Calculated properties

Formula  Symmetry  System  Theory  Volume [Å3/atom]
Nb₆InSn  Pm3̄  1/1 superlattice  PBEsol  18
CoNiIr4Si4  P-3m1  1 + 1 superlattice  AM05  13